Computed values

Br2 on clean NiSi(010) (Pnma setting, b the shortest axis), coverage 0.89 per nm², reacted: split into 2 × Br (on Si), 1 Br-Br bond opened; vdW-DF2 (remark: the thin slab distorts; the surface is metastable, as it has a lower form); shortest bond from adsorbate Br to surface Si 2.34 Å